Computed values

Q: What does ωB97X-D3(BJ) give for gaseous SiBr(NMe2)3⁺ (doublet, cation of: bromotris(dimethylamino)silane)?
A: The maximum N–Si–N valence angle is 111 °.